Formula & Case & Method & Remark & Result \\
\hline
interfacial Cr in the Rh(111)/Al2O3(0001) coincidence interface (alpha polymorph of Al2O3, Al-terminated) & substituting on the most compressed Rh site, one solute atom per 0.75 nm², matched at 3:1 surface cells, rotated by 30°, Al2O3 strained by -2.2% and -2.2% & DFT (r2SCAN) & not checked against measurements; an idealized interface, with no sites tried inside the Al2O3; the cell's two interfaces act on each other across the thin layer; the host has moments that may be an artifact & segregation energy from a substitutional site in bulk Rh (negative if bound) -0.14 eV \\
Al at the coincidence interface of Rh(111) with TiN(001) & one solute atom per 1.00 nm², matched at 16:11 surface cells, rotated by 4.3°, TiN strained by 2.4% and -0.8% & DFT (r2SCAN) & not checked against measurements; an idealized interface, with no sites tried inside the TiN & segregation energy from a substitutional site in bulk Rh (negative if bound) (most stable site) -0.14 eV \\